Simulation summary

Tl2PbSiTe4 in I-42m | r²SCAN+rVV10 | ΔEf: -0.30 eV/atom
ordered CaSe0.2S0.8 in I4/mmm | r2SCAN | ΔEf: -2.42 eV/atom
CaSe in F-43m | r²SCAN+rVV10 | ΔEf: -1.99 eV/atom [lab value: CaSe (Fm-3m): formation enthalpy = -88 kcal/mol (298 K)]
MoAl5 in P6322, no spin | r2SCAN | ΔEf: -0.27 eV/atom
NaNbO2F2 in P21/c | r²SCAN+rVV10 | ΔEf: -3.14 eV/atom
ZrMnPt6 in P4/mmm | r2SCAN | ΔEf: -0.83 eV/atom
Pu2Al3Ge3 in Pmmm | r²SCAN+rVV10 | ΔEf: -0.44 eV/atom
Sr2Au6Zn3 in R-3c | r2SCAN | ΔEf: -0.59 eV/atom